DFT results

| Crystal | Space group | Theory | Mean distance from Ir to its 12 nearest neighbours [Å] |
|---|---|---|---|
| Ir9Ag2Cu | Pm | PBEsol | 2.717 |